Computed values

PW6B95-D3(BJ)//ωB97X-D3(BJ) predicts that the gas-phase protolysis Al(C2H5)(CH3O)2 + CH3OH → Al(CH3O)3 + C2H6 (remark: the same calculation in ωB97M-V missed its lab check on activation energies) has an activation enthalpy at 298 K relative to the separated reactants on the singlet surface of -11.9 kJ/mol. PBE0-D3(BJ)//ωB97X-D3(BJ) gives the gas-phase ligand exchange NbH3Cl2 + SiH4 → NbH4Cl + SiH3Cl (remark: not checked against measurements; the saddle lies below the separated products) an activation enthalpy at 298 K relative to the separated reactants on the singlet surface of 57.2 kJ/mol. r2SCAN-D4//ωB97X-D3(BJ) gives the gas-phase proton-transfer reaction ZrF3I + HI → ZrF2I2 + HF (remark: the same calculation in ωB97M-V missed its lab check on activation energies; the saddle lies below the separated products) an activation enthalpy at 298 K relative to the separated reactants on the singlet surface of 21.6 kJ/mol. PW6B95-D3(BJ)//ωB97X-D3(BJ) predicts that Rh(acac) + HF → RhH(acac)F (oxidative addition, gas phase) (acac: acetylacetonate) (remark: the same calculation in ωB97M-V missed its lab check on activation energies; a ground state's spin is unsure) has an activation enthalpy at 298 K relative to the separated reactants on the singlet surface of -7.5 kJ/mol. r2SCAN-D4//ωB97X-D3(BJ) predicts that the gas-phase ligand exchange Rh(hfac)(CO)2 + Zn(C2H5)2 → Rh(C2H5)(CO)2 + Zn(C2H5)(hfac) (hfac: hexafluoroacetylacetonate) (remark: not checked against measurements) has an activation enthalpy at 298 K relative to the separated reactants on the singlet surface of -1.1 kJ/mol. PW6B95-D3(BJ)//ωB97X-D3(BJ) gives the ligand-exchange pathway from Al(CH3)2Cl + SiF4 to Al(CH3)ClF + SiF3CH3 in the gas phase (remark: not checked against measurements) an activation enthalpy at 298 K relative to the separated reactants on the singlet surface of 33.5 kJ/mol. PBE0-D3(BJ)//ωB97X-D3(BJ) predicts that the gas-phase oxidative addition Pt(acac)2 + CH3OH → PtH(CH3O)(acac)2 (acac: acetylacetonate) (remark: the same calculation in ωB97M-V missed its lab check on activation energies) has an activation enthalpy at 298 K relative to the separated reactants on the singlet surface of 189.3 kJ/mol. ωB97M-V//ωB97X-D3(BJ) predicts that the gas-phase protolysis Si(CH3)(N(CH3)2)(NH2)2 + NH3 → Si(N(CH3)2)(NH2)3 + CH4 (remark: this method missed its lab check on activation energies) has an activation enthalpy at 298 K relative to the separated reactants on the singlet surface of 180.4 kJ/mol. ωB97M-V//ωB97X-D3(BJ) predicts that the gas-phase ligand exchange via proton transfer AlH(CH3)2 + CH3C(O)OH → Al(CH3C(O)O)(CH3)2 + H2 (remark: this method missed its lab check on activation energies) has an activation enthalpy at 298 K relative to the separated reactants on the singlet surface of -112.8 kJ/mol. PBE0-D3(BJ)//ωB97X-D3(BJ) gives the gas-phase proton-transfer reaction Sn(OH)3Cl + H2O → Sn(OH)4 + HCl (remark: the same calculation in ωB97M-V missed its lab check on activation energies; the saddle lies below the separated products) an activation enthalpy at 298 K relative to the separated reactants on the singlet surface of 29.1 kJ/mol. CCSD(T)//ωB97X-D3(BJ) predicts that the gas-phase proton-transfer reaction WCl5F + HF → WCl4F2 + HCl (remark: the same calculation in ωB97M-V missed its lab check on activation energies; its basis overbinds saddles with such heavy atoms, so the barrier is probably too low) has an activation enthalpy at 298 K relative to the separated reactants on the singlet surface of 78.4 kJ/mol. PBE0-D3(BJ)//ωB97X-D3(BJ) predicts that the gas-phase reaction MoCp2 + Si(OH)2(OSiH3)2 → MoH(OSi(OH)(OSiH3)2)Cp2 (second reactant: a molecular model of a geminal silanol; surface modeled: silica) (remark: not checked against measurements) has an activation enthalpy at 298 K relative to the separated reactants on the singlet surface of 17.6 kJ/mol.